compound	symmetry	case	theory	remark	result
TiNbWAl	P4mm	(110) surface, 11.5 Å film	HSE	-	N(E) within ~0.2 eV of EF 0.479 states/eV per atom
(100) tetragonal Ca₆ZnAl surface	I4/mmm	5.3 Å thick	HSEsol	doubtful	N(E) within ~0.2 eV of EF 0.699 states/eV per atom
(100) tetragonal CdZn₂O₃ surface	I4̄m2	6.6 Å thick	HISS	-	calculated lowest direct band-gap energy E_dir 2.893 eV
rhombohedral InGa₆P₇	R3	neutral P-on-Ga antisite (site 1 of 2), pure-element reservoirs, 28-atom supercell	PBEsol+D3(BJ)	doubtful: it includes the strain energy of another functional's geometry	E_form 2.68 eV